Calculations on the (0001) facet of Lu3AlO6 (R-3) with DFT (r2SCAN) yield a surface energy of 1.67 J/m2. Calculations on CuInW2O8 (C2/c) with DFT (r2SCAN) yield a shear modulus of 53 GPa and a Young's modulus of 140 GPa.